orthorhombic BC2P (P222_1) | GGA-PBE | electron effective mass 0.41 m0
monoclinic Ga6AlN7 (C2/m), (100)-plane biaxial strain: +1%, cell clamped out of plane | r2SCAN meta-GGA (remark: doubtful) | electron effective mass 0.26 m0
In2Al2PAs3 (R3m), on the lattice of In2Ga2PAs3 | DFT-LDA | electron effective mass 0.06 m0
cubic PbTiO3 (Pm-3m) | GGA-PBEsol (remark: doubtful) | electron effective mass 0.65 m0